Compound	Symmetry	Case	Method	Result
TaCo$_{3}$	I4/mmm, tetragonal	(100) surface plane, 7.2 Å slab	DFT (r2SCAN)	mean density of states in a window of roughly ±0.2 eV centred on E$_{F}$ 0.766 states/eV per atom; spin polarisation in the vicinity of the Fermi level -37.00 %; maximum spin magnetic moment on a single atom 1.948 μ_B
NiAu	P4/nmm, tetragonal	-	DFT (PBEsol)	mean density of states in a window of roughly ±0.2 eV centred on E$_{F}$ 1.071 states/eV per atom; Fermi-surface average of v$_{F}$ 2.679 10⁵ m/s; maximum spin magnetic moment on a single atom 0.473 μ_B